{"formula": "V_N near the a-Al₂O₃/a-Si₃N₄ interface", "case": "5.2 Å into the amorphous Si3N4 from interface 2, at a site bonded to 3 Si", "xc": "DFT-HSE06", "remark": "one site in one model", "net spin moment (charge state -2) [μB]": 1, "shortest distance across the vacancy, Si-Si (charge state -2) [Å]": 2.28, "largest Hirshfeld spin of one atom, on Si (charge state -2) [μB]": 0.45}
{"formula": "hydroxylated α-cristobalite SiO₂(101) (single silanols, 4.9 OH/nm²)", "case": "loss peak (mostly the umbrella of CH3 bonded to Si) in the infrared difference spectrum (after less before, reacting groups only, field normal to the surface, 20 cm-1 line width) of the step O-SiMe3* + InMe3 → O-InMe2* + SiMe4 (earlier: SiMe3(NMe2) binds at O-H and loses NMe2 as HNMe2), 1.6 nm² cell", "xc": "r2SCAN+rVV10", "remark": "such values missed their lab check in r2SCAN+rVV10; the product may have lower forms", "harmonic wavenumber [cm-1]": 1274}
{"formula": "an In vacancy near the interface of Al2O3 on In-terminated InP(001)", "case": "9.4 Å into the InP from interface 2, the lower cation-terminated (001) face of InP against Al2O3, at a site bonded to 4 P", "xc": "TASK", "remark": "one site in one model; shallow levels aren't counted; the defect moves or rebonds away from this site", "stable charge with the Fermi level at the VBM of InP [e]": 1, "stable charge with the Fermi level at the CBM of InP [e]": -3}
{"formula": "wurtzite AlN", "sg": "P63mc", "case": "Hf on Al's site next to Si on Al's site, charge 0", "xc": "DFT-r2SCAN", "remark": "such values missed their lab check, which had only other elements", "initial-state Al 2p binding-energy shift from the perfect crystal (one atom 2.4 Å from the defect's centre) [eV]": -0.02, "initial-state Al 2p binding-energy shift from the perfect crystal (one atom 2.7 Å from the defect's centre) [eV]": 0.27, "initial-state Al 2p binding-energy shift from the perfect crystal (mean over 3 atoms 3.4 Å from the defect's centre) [eV]": 0.09, "initial-state Al 2p binding-energy shift from the perfect crystal (one atom 3.5 Å from the defect's centre) [eV]": -0.02, "initial-state Al 2p binding-energy shift from the perfect crystal (one atom 4.1 Å from the defect's centre) [eV]": -0.15, "initial-state Al 2p binding-energy shift from the perfect crystal (one atom 5.2 Å from the defect's centre) [eV]": 0.22}